Simulation summary

With ωB97M-V/SMD//B3LYP-D4, we obtain for the breaking of the Si–H bond in SiH₂(OH)-H by aqueous OH⁻ (3 further explicit waters, etchant at 1 mol/L, associative path) (remark: this method missed its lab check) a maximum Gibbs energy rise from the reactants or any minimum to a later transition state at 25 °C of 56.2 kJ mol⁻¹, a log10 k (Eyring, per bond, k in s⁻¹, 25 °C, 1 M etchant) of 2.9 and a log10 k_Eyring (second order, per bond, k in L mol⁻¹ s⁻¹, dilute limit, 25 °C) of 5.0.
Calculations on neutral Al–N bond hydrolysis in AlCl₂(H₂O)–NH₂ (AlN cluster model) in water (3 further explicit waters, in pure water, hydrolysis) with PBE0-D3(BJ)/SMD//B3LYP-D4 (remark: this method missed its lab check; the metal has fewer neighbors than in many solids, so may react far more easily than its film; the metal may hold too few waters; ωB97M-V's barriers on metals are below measured ones) yield a maximum Gibbs energy rise from the reactants or any minimum to a later transition state at 25 °C of 32.2 kJ mol⁻¹ and a lg(k/s⁻¹) per bond from Eyring theory in pure H2O at 25 °C of 7.1.
Calculations on the aqueous cleavage of the Si-O bond of Si(OH)3-OSn(OH)3 (a cluster model of a silicate of Sn) by acid hydrolysis with H3O⁺ (3 further explicit waters, etchant at 1 mol/L, an alternative to the lowest path found, associative path) with r²SCAN-D4/SMD//B3LYP-D4 (remark: this method missed its lab check; the metal has fewer neighbors than in many solids, so may react far more easily than its film; the metal may hold too few waters; forms with a further bridge, which can be much lower, were left out) yield a maximum Gibbs energy rise from the reactants or any minimum to a later transition state at 25 °C of 59.7 kJ mol⁻¹.
Calculations on neutral hydrolysis in water of the Ti–O bond in the Ti silicate cluster model Ti(OSiH₃)₂(OH)–OSiH₃ (3 further explicit waters, in pure water, hydrolysis) with PBE0-D3(BJ)/SMD//B3LYP-D4 (remark: this method missed its lab check; the metal has fewer neighbors than in many solids, so may react far more easily than its film; the metal may hold too few waters; ωB97M-V's barriers on metals are below measured ones; forms with a further bridge, which can be much lower, were left out) yield a maximum Gibbs energy rise from the reactants or any minimum to a later transition state at 25 °C of 51.2 kJ mol⁻¹ and a lg(k/s⁻¹) per bond from Eyring theory in pure H2O at 25 °C of 3.8.
Calculations on the HF-induced splitting of the Si–N bond in a water-solvated silicon nitride cluster (SiF₃-N(SiH₃)₂) (6 further explicit waters, etchant at 1 mol/L, an alternative to the lowest path found, associative path) with PBE0-D3(BJ)/SMD//B3LYP-D4 (remark: this method missed its lab check; rough, as a constrained structure stands in for a saddle; ωB97M-V's Si-N barriers are far below those from measured etch rates) yield a maximum Gibbs energy rise from the reactants or any minimum to a later transition state at 25 °C of 37.7 kJ mol⁻¹.
With r²SCAN-D4/SMD//B3LYP-D4, we obtain for the aqueous cleavage of the Mo-N bond of MoO2(OH)-NHMoO2OH (a cluster model of the oxidised surface of a nitride of Mo) by HF2⁻ (3 further explicit waters, etchant at 1 mol/L, an alternative to the lowest path found, a path on which the metal first binds the new group) (remark: this method missed its lab check; the metal has fewer neighbors than in many solids, so may react far more easily than its film; the metal may hold too few waters; ωB97M-V's barriers on metals are below measured ones; forms with a further bridge, which can be much lower, were left out) a maximum Gibbs energy rise from the reactants or any minimum to a later transition state at 25 °C of 23.7 kJ mol⁻¹.
With LC-ωPBE-D3(BJ)/SMD//B3LYP-D4, we obtain for the aqueous cleavage of the Si-O bond of Si(CH3)2(OH)-OSi(OH)3 (a cluster model of a low-k organosilicate) by H2F3⁻ (3 further explicit waters, etchant at 1 mol/L, an alternative to the lowest path found, associative path) (remark: this method missed its lab check) a maximum Gibbs energy rise from the reactants or any minimum to a later transition state at 25 °C of 75.8 kJ mol⁻¹.
Calculations on F⁻-mediated splitting of Si(SiH₃)₂(OH)-GeH₃ (SiGe model cluster) at its Si–Ge bond under aqueous conditions (3 further explicit waters, etchant at 1 mol/L, associative path) with ωB97M-V/C-PCM//B3LYP-D4 (remark: this method missed its lab check; a lower path may exist; ωB97M-V's barriers for Ge and SiGe are far above those from measured etch rates) yield a maximum Gibbs energy rise from the reactants or any minimum to a later transition state at 25 °C of 37.7 kJ mol⁻¹ and a log10 k (Eyring, per bond, k in s⁻¹, 25 °C, 1 M etchant) of 6.2.
Calculations on the GaF₂(H₂O)-NHGa(OH)₂(H₂O) + H₂O₂(aq) Ga-N bond-cleavage step without O-O scission, on a cluster model of GaN (3 further explicit waters, etchant at 1 mol/L, an alternative to the lowest path found, a path on which the metal first binds the new group) with PBE0-D3(BJ)/SMD//B3LYP-D4 (remark: this method missed its lab check; the metal has fewer neighbors than in many solids, so may react far more easily than its film; the metal may hold too few waters; ωB97M-V's barriers on metals are below measured ones; forms with a further bridge, which can be much lower, were left out) yield a maximum Gibbs energy rise from the reactants or any minimum to a later transition state at 25 °C of 69.6 kJ mol⁻¹.
With DLPNO-CCSD(T)/CBS//B3LYP-D4 plus ωB97M-V/SMD solvation, we obtain for the BF₂-OSi(OH)₃ + F⁻ reaction in water (B-O cleavage, borosilicate glass cluster model) (3 further explicit waters, etchant at 1 mol/L, associative path) (remark: this method missed its lab check; the vibrations don't confirm a saddle) a Gibbs energy of activation at 25 °C taken as the largest increase from the reactants or any preceding minimum on or off the reaction path of 98.8 kJ mol⁻¹ and a log10 k (Eyring, per bond, k in s⁻¹, 25 °C, 1 M etchant) of -4.5.
With ωB97M-V/SMD//B3LYP-D4, we obtain for Ge-Si bond oxidation in an aqueous medium with HO₂⁻ as the oxidant (SiGe represented by a Ge(SiH₃)F₂-SiH₃ cluster) (3 further explicit waters, etchant at 1 mol/L, an alternative to the lowest path found, multistep oxidation) (remark: this method missed its lab check; rough, as a constrained structure stands in for a saddle; ωB97M-V's barriers for Ge and SiGe are far above those from measured etch rates) a maximum Gibbs energy rise from the reactants or any minimum to a later transition state at 25 °C of 57.0 kJ mol⁻¹.
With r²SCAN-D4/SMD//B3LYP-D4, we obtain for Sn–N bond scission in Sn(OH)₃-NHSn(OH)₃ (oxidized Sn nitride surface cluster) by aqueous H₂O₂ with retention of the O–O bond (3 further explicit waters, etchant at 1 mol/L, a path on which the metal first binds the new group) (remark: this method missed its lab check; the metal has fewer neighbors than in many solids, so may react far more easily than its film; the metal may hold too few waters; ωB97M-V's barriers on metals are below measured ones; forms with a further bridge, which can be much lower, were left out) a maximum Gibbs energy rise from the reactants or any minimum to a later transition state at 25 °C of 58.6 kJ mol⁻¹ and a log10 k (Eyring, per bond, k in s⁻¹, 25 °C, 1 M etchant) of 2.5.
With r²SCAN-D4/SMD//B3LYP-D4, we obtain for the aqueous cleavage of the Si-Ge bond of Si(GeH3)(OH)2-GeH3 (a cluster model of SiGe) by OH⁻ (4 further explicit waters, etchant at 1 mol/L, associative path) (remark: this method missed its lab check; ωB97M-V's barriers for Ge and SiGe are far above those from measured etch rates) a maximum Gibbs energy rise from the reactants or any minimum to a later transition state at 25 °C of 57.3 kJ mol⁻¹ and a log10 k (Eyring, per bond, k in s⁻¹, 25 °C, 1 M etchant) of 2.8.
Calculations on Si–H bond cleavage in Si(SiH₃)₃-H (Si cluster model) by H2O in aqueous solution (2 further explicit waters, in pure water, direct path with no adduct) with PBE0-D3(BJ)/SMD//B3LYP-D4 (remark: this method missed its lab check) yield a maximum Gibbs energy rise from the reactants or any minimum to a later transition state at 25 °C of 142.4 kJ mol⁻¹ and a lg(k/s⁻¹) per bond from Eyring theory in pure H2O at 25 °C of -12.1.
Calculations on the aqueous cleavage of the Si-H bond of Si(GeH3)3-H (a cluster model of SiGe) by HF with H3O⁺ (3 further explicit waters, etchant at 1 mol/L, its parts already together, direct path with no adduct) with r²SCAN-D4/SMD//B3LYP-D4 (remark: this method missed its lab check) yield a maximum Gibbs energy rise from the reactants or any minimum to a later transition state at 25 °C of 99.2 kJ mol⁻¹ and a log10 k (Eyring, per bond, k in s⁻¹, 25 °C, 1 M preassociated etchant) of -4.6.
With PBE0-D3(BJ)/SMD//B3LYP-D4, we obtain for the Ge wet-etch step modeled by Ge-Ge cleavage of the Ge(GeH₃)(OH)F-GeH₃ cluster with HF in water (3 further explicit waters, etchant at 1 mol/L, an alternative to the lowest path found, associative path) (remark: this method missed its lab check; ωB97M-V's barriers for Ge and SiGe are far above those from measured etch rates) a maximum Gibbs energy rise from the reactants or any minimum to a later transition state at 25 °C of 141.6 kJ mol⁻¹.
With PBE0-D3(BJ)/SMD//B3LYP-D4, we obtain for the aqueous oxidation of the Si-H bond of SiH(SiH3)2-H (a cluster model of silicon) by H2O2 (6 further explicit waters, etchant at 1 mol/L, an alternative to the lowest path found, one-step oxidation) (remark: this method missed its lab check) a maximum Gibbs energy rise from the reactants or any minimum to a later transition state at 25 °C of 131.5 kJ mol⁻¹.
Calculations on the aqueous oxidation of the Si-Si bond of SiF3-SiF3 (a cluster model of silicon) by peracetic acid (3 further explicit waters, etchant at 1 mol/L, multistep oxidation) with LC-ωPBE-D3(BJ)/SMD//B3LYP-D4 (remark: this method missed its lab check) yield a Gibbs energy of activation at 25 °C taken as the largest increase from the reactants or any preceding minimum on or off the reaction path of 36.9 kJ mol⁻¹ and a log10 k (Eyring, per bond, k in s⁻¹, 25 °C, 1 M etchant) of 6.3.
Calculations on aqueous Si-N bond scission in Si(NHSiH₃)₂(OH)-NHSiH₃ (a cluster representing silicon nitride) by H₃PO₄ in the presence of H₃O⁺ (3 further explicit waters, etchant at 1 mol/L, its parts already together, associative path) with ωB97M-V/SMD//B3LYP-D4 (remark: this method missed its lab check; ωB97M-V's Si-N barriers are far below those from measured etch rates) yield a maximum Gibbs energy rise from the reactants or any minimum to a later transition state at 25 °C of 43.9 kJ mol⁻¹ and a log10 k (Eyring, per bond, k in s⁻¹, 25 °C, 1 M preassociated etchant) of 5.1.
With PBE0-D3(BJ)/SMD//B3LYP-D4, we obtain for the aqueous cleavage of the Hf-O bond of Hf(OH)3-OZr(OH)3 (a cluster model of doped or mixed HfO2) by acid hydrolysis with H3O⁺ (3 further explicit waters, etchant at 1 mol/L, hydrolysis) (remark: this method missed its lab check; a lower path may exist; the metal has fewer neighbors than in many solids, so may react far more easily than its film; the metal may hold too few waters; ωB97M-V's barriers on metals are below measured ones; forms with a further bridge, which can be much lower, were left out) a maximum Gibbs energy rise from the reactants or any minimum to a later transition state at 25 °C of 57.5 kJ mol⁻¹ and a log10 k (Eyring, per bond, k in s⁻¹, 25 °C, 1 M etchant) of 2.7.
With PBE0-D3(BJ)/SMD//B3LYP-D4, we obtain for the wet-etch step in which aqueous HF₂⁻ breaks the Al-N bond of the AlN cluster model Al(NH₂)₂(NH₃)-NHAl(NH₂)₂(NH₃) (3 further explicit waters, etchant at 1 mol/L, a path on which the metal first binds the new group) (remark: this method missed its lab check; the metal has fewer neighbors than in many solids, so may react far more easily than its film; the metal may hold too few waters; ωB97M-V's barriers on metals are below measured ones; forms with a further bridge, which can be much lower, were left out) a maximum Gibbs energy rise from the reactants or any minimum to a later transition state at 25 °C of 46.9 kJ mol⁻¹ and a log10 k (Eyring, per bond, k in s⁻¹, 25 °C, 1 M etchant) of 4.6.
With ωB97M-V/C-PCM//B3LYP-D4, we obtain for the aqueous Si-Si bond oxidation reaction SiF₃-SiH₂OH + H₂O₂ (cluster model of silicon) (3 further explicit waters, etchant at 1 mol/L, multistep oxidation) (remark: this method missed its lab check) a maximum Gibbs energy rise from the reactants or any minimum to a later transition state at 25 °C of 55.3 kJ mol⁻¹ and a log10 k (Eyring, per bond, k in s⁻¹, 25 °C, 1 M etchant) of 3.1.
Calculations on aqueous-phase scission of the scandium–oxygen bond in ScCl₂(H₂O)-OSc(OH)₂(H₂O) (a molecular model for Sc₂O₃) by H₂O₂ (whose oxygen–oxygen bond stays intact) (3 further explicit waters, etchant at 1 mol/L, an alternative to the lowest path found, a path on which the metal first binds the new group) with ωB97M-V/SMD//B3LYP-D4 (remark: this method missed its lab check; the metal has fewer neighbors than in many solids, so may react far more easily than its film; the metal may hold too few waters; ωB97M-V's barriers on metals are below measured ones; forms with a further bridge, which can be much lower, were left out) yield a maximum Gibbs energy rise from the reactants or any minimum to a later transition state at 25 °C of 62.8 kJ mol⁻¹.
With PBE0-D3(BJ)/SMD//B3LYP-D4, we obtain for the wet-etch step in which aqueous HF₂⁻ breaks the Y-O bond of the Y₂O₃ cluster model Y(OH)F(H₂O)-OY(OH)₂(H₂O) (3 further explicit waters, etchant at 1 mol/L, a path on which the metal first binds the new group) (remark: this method missed its lab check; the metal has fewer neighbors than in many solids, so may react far more easily than its film; the metal may hold too few waters; ωB97M-V's barriers on metals are below measured ones; forms with a further bridge, which can be much lower, were left out) a maximum Gibbs energy rise from the reactants or any minimum to a later transition state at 25 °C of 49.2 kJ mol⁻¹ and a log10 k (Eyring, per bond, k in s⁻¹, 25 °C, 1 M etchant) of 4.2.